Simulation summary

With PBEsol+U, we obtain for PrLiIn$_5$ (P4/mmm, no. 123) (remark: doubtful: the run may have ended in a false, metastable or unconverged electronic or spin state) a net spin moment of 0.41 μ_B/atom. Calculations on Fe$_5$Si (P4/mmm, no. 123) with mBEEF yield a net spin moment of 2.02 μ_B/atom. Calculations on a slab model of the (100) surface of BaNiO2 (barium nickel oxide) (about 14 Å thick, with Se for the outermost O) with vdW-DF-cx yield a net spin moment of 0.02 μ_B/atom. Calculations on a slab cut parallel to the (001) plane of Co$_2$Ag$_2$Cu (film thickness ~11 Å, plane indexed on the ordered lattice, Ni replacing the outermost Ag atoms) with GGA-PBEsol yield a net spin moment of 0.82 μ_B/atom. With r²SCAN, we obtain for a CrRh$_3$(111) slab (Pm-3m, no. 221) (film 6.5 angstroms in thickness) a net spin moment of 0.46 μ_B/atom. Calculations on Ti2Cu3Al (Cmmm) with LDA yield a net spin moment of 0.12 μ_B/atom. With LDA+U, we obtain for the (11-20) surface of Ta2VO6 (P-31m) (7.7 Å film) a net spin moment of 0.26 μ_B/atom. With r²SCAN, we obtain for the (001) surface of MnGeO3 (C2/c) (5.2 Å film) (remark: not the ground state) a net spin moment of 1.00 μ_B/atom. With GGA-PBEsol, we obtain for a Cr$_2$Rh$_3$Zn(101) slab (P4/mmm, no. 123) (film 11.3 angstroms in thickness) (remark: doubtful) a net spin moment of 0.41 μ_B/atom. With GGA-PBEsol, we obtain for a slab cut parallel to the (100) plane of CeCoGe$_3$ (~11 Å thick, outermost Ce replaced by Y) a net spin moment of 0.04 μ_B/atom. With r²SCAN, we obtain for Ti$_2$Co (I4/mmm, no. 139) a net spin moment of 0.18 μ_B/atom. Calculations on CoCuAl (P2$_1$/m, no. 11) with GGA-PBEsol yield a net spin moment of 0.43 μ_B/atom. With GGA-PBEsol, we obtain for SrMoF$_6$ (I4/m, no. 87) a net spin moment of 0.25 μ_B/atom. Calculations on the (001) surface of HfCrP (Pnma) (7.5 Å film) with r²SCAN (remark: doubtful) yield a net spin moment of 0.05 μ_B/atom. Calculations on a RuCo$_2$Al$_3$(110) slab (P4/mmm, no. 123) (film 4.1 angstroms in thickness) with r²SCAN (remark: doubtful) yield a net spin moment of 0.53 μ_B/atom. With GGA-PBEsol, we obtain for a slab cut parallel to the (110) plane of Ta$_8$Zn (~14 Å thick, outermost Ta replaced by Ti) a net spin moment of 0.25 μ_B/atom. Calculations on TiCo2Se3 (P21/m) with LDA yield a net spin moment of 0.58 μ_B/atom. With GGA-PBEsol, we obtain for a FeCo$_2$Ni(110) slab (P4mm, no. 99) (film 3.5 angstroms in thickness) a net spin moment of 1.81 μ_B/atom. With GGA-PBEsol, we obtain for a slab cut parallel to the (001) plane of CoNi$_2$ (~10 Å thick, outermost Ni replaced by Pt) a net spin moment of 0.99 μ_B/atom. With HSE, we obtain for a slab cut parallel to the (100) plane of YFe$_4$Ge$_2$ (~7 Å thick, outermost Ge replaced by Pb) a net spin moment of 1.60 μ_B/atom. With r²SCAN, we obtain for CoPtCu$_5$ (Cm, no. 8) a net spin moment of 0.26 μ_B/atom. Calculations on a Mn$_2$GaGe(100) slab (I4mm, no. 107) (film 4.1 angstroms in thickness) with GGA-PBEsol (remark: doubtful) yield a net spin moment of 1.27 μ_B/atom. Experimentally, Ni0.75Pt0.25 (alloy) has a saturation moment per atom of 0.44 μB. Calculations on Ni$_3$Pt (P6$_3$/mmc, no. 194) with BEEF-vdW yield a net spin moment of 0.60 μ_B/atom. With MGGAC, we obtain for DyRh2Si2 (I4/mmm) a net spin moment of 0.97 μ_B/atom. Calculations on a Nb$_5$CrMn$_4$(110) slab (P4/mmm, no. 123) (film 6.4 angstroms in thickness) with r²SCAN yield a net spin moment of 0.72 μ_B/atom. With HSE, we obtain for an oP10-CrB$_4$(001) slab (film 4.2 angstroms in thickness) a net spin moment of 0.39 μ_B/atom. Calculations on a Co$_6$PdNi(11-20) slab (P3m1, no. 156) (film 6.3 angstroms in thickness) with HSE (remark: doubtful: the cells may be in different spin or electronic states, so their differences needn't come from the stated change) yield a net spin moment of 1.68 μ_B/atom. With GGA-PBEsol, we obtain for VCr2Pt8 (Immm) a net spin moment of 0.43 μ_B/atom. With GGA-PBEsol, we obtain for Fe$_8$Sn (I4/mmm, no. 139) a net spin moment of 0.49 μ_B/atom. With GGA-PBEsol, we obtain for a CuTa$_2$O$_6$(001) slab (P-1, no. 2) (film 11.9 angstroms in thickness) (remark: not the ground state) a net spin moment of 0.11 μ_B/atom. With HSE, we obtain for a Ru$_7$Co(11-20) slab (P-6m2, no. 187) (film 6.7 angstroms in thickness) a net spin moment of 0.80 μ_B/atom. With HSEsol, we obtain for EuCdPb (P6$_3$mc, no. 186) a net spin moment of 2.34 μ_B/atom.